Calculated properties

Within r²SCAN, magnesium incorporated on the hafnium sublattice in baddeleyite-type hafnium(IV) oxide is found to have a N_unpaired (q = 0) of 0.0, a N_unpaired (q = -1) of 1 and a N_unpaired (q = -2) of 0.0. the Os–F bond in gas-phase OsF was studied in PBE0-D3(BJ)//ωB97X-D3(BJ) (remark: not checked against measurements; includes a large, rough spin-orbit shift), where its BDE(0 K) equals 4.44 eV. Within harmonic transition-state theory on RPBE//rev-vdW-DF2, the reaction CHCHC(CC)CHCHCC* + O* → CCHC(CC)CHCHCC* + OH* on Ru(0001) is found to have a log10 k_fwd (s⁻¹ per site, unit coverages) at 200 °C of -0.3, a log10 k_fwd (s⁻¹ per site, unit coverages) at 300 °C of 2.1, a log10 k_fwd (s⁻¹ per site, unit coverages) at 400 °C of 3.8 and a base-10 logarithm of the per-site reverse rate constant in s⁻¹ at 300 °C and unit coverages of 5.3. Within GGA-PBEsol, BaCuN [C2/c] (r2SCAN structure, axes b < c < a) (remark: its Fermi surface is small, so slight doping could change this greatly; it has a gap, or nearly one, in some functional, so may be no metal) is found to have a constant-mean-free-path ρλ (harmonic mean over the three principal axes) of 640 ×10⁻¹⁶ Ω m². Within scalar-relativistic MP2, an isolated pair of neutral Mg and Pb atoms (lowest electronic state found, relative to the separate atoms) (remark: not checked against measurements; lacks spin-orbit coupling, which matters here) is found to have an interaction potential at an internuclear distance of 1 Å of 130.1 eV, an interaction potential at an internuclear distance of 1.1 Å of 84.27 eV, an interaction potential at an internuclear distance of 1.2 Å of 55.75 eV, an interaction potential at an internuclear distance of 1.3 Å of 37.55 eV, an interaction potential at an internuclear distance of 1.4 Å of 25.72 eV and an interaction potential at an internuclear distance of 1.5 Å of 17.80 eV. ruthenium monoaluminide [#221] (stretched equally in all directions within (111), thickness unconstrained) was studied in r²SCAN (remark: run without spin, though a magnetic state lies lower at the highest stress), where its interatomic distance of the most elongated Ru-Al neighbor pair at 0% applied biaxial strain equals 2.582 Å, its interatomic distance of the most elongated Ru-Al neighbor pair at 0.8% applied biaxial strain equals 2.599 Å, its interatomic distance of the most elongated Ru-Al neighbor pair at 2% applied biaxial strain equals 2.624 Å, its interatomic distance of the most elongated Ru-Al neighbor pair at 4% applied biaxial strain equals 2.668 Å, its interatomic distance of the most elongated Ru-Al neighbor pair at 6% applied biaxial strain equals 2.712 Å and its interatomic distance of the most elongated Ru-Al neighbor pair at 8% applied biaxial strain equals 2.757 Å. H₂SO₄ + In(OH)₂(PH₂)(H₂O) → S(O)₂(OH)(OIn(OH)₂(H₂O)) + PH₃ in water (1 mol dm⁻³ in pure water, undissociated forms, no explicit solvent) was studied in ωB97M-V/SMD//B3LYP-D4 (remark: checked against only a few measurements), where its reaction free energy at 25 °C equals -62.7 kJ mol⁻¹ and its electronic energy difference ΔE_el (products minus reactants) equals -78.0 kJ mol⁻¹. Within r²SCAN, N_O + H near the interface of amorphous HfO₂ on amorphous InGaZn₄O₇ (6.7 Å from interface 1 on the amorphous InGaZn₄O₇ side) (remark: one site in one model; not checked against measurements) is found to have a detachment energy of hydrogen as a free atom, with the charge state staying at 0 of 4.35 eV and a detachment energy of hydrogen as a free atom when the Fermi level lies at the conduction band edge of amorphous InGaZn₄O₇ of 3.78 eV. A vacancy on the nitrogen sublattice paired with a silicon antisite on the nitrogen site in β-trisilicon tetranitride (charge -2, on the N site with 3 Si at 1.73 to 1.74 Å, atom: N with 3 Si at 1.66 to 1.82 Å, 2.8 Å from the defect) was studied in r²SCAN ΔSCF (remark: such values missed their lab check), where its N 1s core-level shift relative to the same site in the perfect crystal equals -2.09 eV, its N 1s binding energy minus its site-averaged value in the defect-free lattice equals -1.99 eV, its initial-state term of ΔE_B(N 1s) (defective minus perfect crystal, same site) equals -1.82 eV and its core-hole screening component of the nitrogen 1s XPS chemical shift vs. the same crystallographic site in the defect-free crystal equals -0.27 eV. Within r²SCAN, ruthenium segregated at the Mo(001)∥TiN(001) coincidence interface (interfacial solute density of one atom per 0.79 nm², 8:9 surface cells in coincidence at 45°, TiN side strained by -0.7% and -0.7%) (remark: this method missed its lab check; an idealized interface, with no sites tried inside the TiN) is found to have a Rice-Wang change in work of separation per solute atom, solute on the TiN fracture surface (negative if embrittling) of 4.36 eV and a change in ideal work of separation per unit area on solute segregation, solute remaining on the TiN surface of 0.88 J/m². The band of the antisymmetric P-H stretch of PH2 bonded to Ge (one mode per cell) at the reacting site after the step PH3(g) → PH2* + H* (at the two atoms of one dimer (bare Ge and bare Ge)) on clean Si(001)-2×1 (2.4 nm² cell) was studied in GGA-PBEsol (remark: the product may have lower forms), where its d_avg of the bonds involved in the stretching mode equals 1.439 Å. Within ωB97M-V//ωB97X-D3(BJ), the gas-phase EI fragmentation ZrF₃(OH) + e⁻ → [ZrF₂(OH)]⁺ + F + 2e⁻ (remark: not checked against measurements) is found to have a 0 K thermochemical threshold energy of 14.02 eV.